Calculated properties

| crystal | symmetry | functional | remark | ΔH_f [eV/atom] |
|---|---|---|---|---|
| NbMnSe5 | P2_1/m | BEEF-vdW | not the ground state; doubtful: it includes the strain energy of another functional's geometry | -0.55 |